DFT results

the gas-phase dissociative electron attachment e⁻ + Si(tBu)F2 → SiF2 + tBu⁻
functional: ωB97M-V//ωB97X-D3(BJ)
remark: not checked against measurements
thermochemical threshold at 0 K: 1.37 eV

OH-covered Ni/Si-terminated NiSi(111), lateral cell area: 1.16 nm²
functional: r2SCAN+rVV10//rev-vdW-DF2
remark: not checked against measurements; the surface itself rearranges
E_f per adsorbate at 12.1 nm⁻² (average, referenced to H₂O(g) and H₂(g)): -1.11 eV

hydroxylated α-cristobalite SiO₂(101) (single silanols, 4.9 OH/nm²), P atom (in F4P; bonded to 4 F, and to O of the surface) of reacted PF5 (split into F4HOP (with OH from the slab, with no bond to the surface) and F (on Si)), surface concentration Γ = 0.61 nm⁻²
functional: r2SCAN ΔSCF on r2SCAN+rVV10 geometries
remark: not checked against measurements; other products may be lower
EB(P 2p3/2) − EB(P 2p3/2 of P bonded to 5 F in gas-phase PF₅): -1.99 eV
initial-state contribution to the P 2p3/2 core-level shift relative to P bonded to 5 F in gas-phase PF₅: -1.12 eV
final-state component ΔE_final of the P 2p3/2 shift from P bonded to 5 F in PF₅ gas: -0.87 eV

AlMe2(OiPr) adsorbed on Ru(0001), with a full layer of H in fcc hollows, coverage 0.99 per nm², intact
functional: r2SCAN+rVV10
remark: at best metastable, as a reacted form is lower in r2SCAN+rVV10
sum of the net atomic Bader charges over the adsorbate: 0.02 e
Δφ upon adsorption: -0.11 eV

Mo(NH3)Br2 adsorbed on Mo/N-terminated β-Mo2N(001)
functional: RPBE//rev-vdW-DF2
remark: the same calculation in rev-vdW-DF2 missed its lab check; some starts fell apart, so it may be short-lived
reaction energy to form it from solid molybdenum and gaseous HBr, NH₃ and H₂: -2.71 eV

N dangling bond (backed by three Ga) near the interface of SiO₂ on the polar faces of GaN, 1.1 Å deep in GaN, interface 2, N-face (0001̄) GaN/SiO₂
functional: HSE
remark: one site in one model; this method missed its lab check
A_iso(14N) of the atom with the highest spin population, q = 0: 36.8 MHz

a free-standing (100) film of 2 cation layers cut from rutile (P42/mnm) SnO2, bare
functional: r2SCAN+rVV10
remark: not checked against measurements
mean cation–anion bond length in cation layer 1 (numbered from the surface, average of the two faces): 2.047 Å

bond cleavage in isolated MoO₂(OH)⁻ giving MoO₂⁻ + OH
functional: ωB97M-V//ωB97X-D3(BJ)
remark: not checked against measurements
reaction energy for dissociation at 0 K: 4.75 eV

clean (110) surface of tungsten, O atom (in C5MoO5; bonded to C, and to W of the surface; one of 2 alike) of reacted Mo(CO)6 (split into C5MoO5 (on W) and CO (on W)), surface concentration Γ = 0.88 nm⁻²
functional: r2SCAN+rVV10
remark: other products may be lower
O-C bond distance: 1.32 Å
O–W bond length to the surface: 2.04 Å
height z (z = 0 at the top heavy atom of the adsorbate-free surface): 2.1 Å

Ir(111) surface with a 1/4 ML (2×2) oxygen overlayer in fcc hollow sites, F atom (bonded to W; one of 4 alike) of intact adsorbed WF6, surface concentration Γ = 0.98 nm⁻²
functional: RPBE ΔSCF on r2SCAN+rVV10 geometries
remark: not checked against measurements; partly dissociated, with a bond stretched by over 18%; a bond of the surface opens
F 1s XPS chemical shift referenced to F bonded to W in the free WF₆ molecule after addition of the adsorbate-free surface's work function: -4.21 eV

gaseous GaH3(SMe2), name: (dimethyl sulfide)trihydridogallium
functional: CCSD(T)//ωB97X-D3(BJ)
remark: not checked against measurements
VIE: 9.96 eV

clean (0001) surface of cobalt, surface Co atom (bonded to H and 9 Co; level with the adsorbate-free surface's top heavy atom; one of 2 alike) beside reacted H2 (split into 2 × H (on Co)), surface concentration Γ = 1.19 nm⁻²
functional: r2SCAN on r2SCAN+rVV10 geometries
remark: other products may be lower
Bader atomic charge q(Co) in the electronic ground state: 0.04 e
Bader charge on Co in the core-hole state, including the charge of the hole: -0.08 e
ground-state local spin moment of Co: 1.72 μB
Co local magnetic moment (spin part, with core hole): 0.44 μB

amorphous Ta₂O₅ with 4.7 OH/nm², reaction O-H* + MoO2Br2 → O-MoOBr2(OH)*, 10 Pa gas pressure, 1.27 nm² cell
functional: transition-state theory on r2SCAN+rVV10
remark: this method missed its lab check on sticking probabilities; a higher saddle may lie on the way; includes a surface proton's move; one patch of a glass that a learned potential made; other bonds change too; the product can fall back, so it assumes a further step that takes 1 s; the slab has a lower form; with estimated vibrations
log10 of the net rate per site in s⁻¹ at 150 °C, ignoring competing reactions: 0.1
log10 of the net rate per site in s⁻¹ at 250 °C, ignoring competing reactions: -0.3
log10 of the net rate per site in s⁻¹ at 350 °C, ignoring competing reactions: -2.3
log10 of the net rate per site in s⁻¹ at 450 °C, ignoring competing reactions: -3.9

gallium arsenide (space group F4̄3m), periodically ordered alloy containing 1 Zn_Ga per 8 Ga lattice sites, Ga₇ZnAs₈ (F4̄3m), uncharged cell, stretched in the [111] direction with all other strains free to relax
functional: RPBE
true stress at 15% elongation: 9.72 GPa
true stress at 16.2% elongation: 9.70 GPa
true stress at 17.5% elongation: 9.04 GPa

the gas-phase dissociative electron attachment e⁻ + GeMe3Et → GeMe3 + C2H5⁻
functional: r2SCAN-D4//ωB97X-D3(BJ)
remark: not checked against measurements
thermochemical threshold at 0 K: 3.41 eV

amorphous InGaZnO₄ cooled from the melt at 270 K/ps, In atom (bonded to 5 O; 3.55 Å from the defect) at an O vacancy holding two H (charge +2; as one H on metal and a hydroxyl; the missing O was bonded to 1 In, 1 Ga and 2 Zn; nearest metals Ga at 1.8 Å, In at 2.1 Å, Zn at 2.4 Å, Zn at 2.5 Å and In at 3.5 Å)
functional: r²SCAN
remark: such values missed their lab check, which had only other elements; a learned potential made the glass
quadrupole coupling constant C_Q of ¹¹⁵In: 126 MHz
quadrupolar asymmetry: 0.66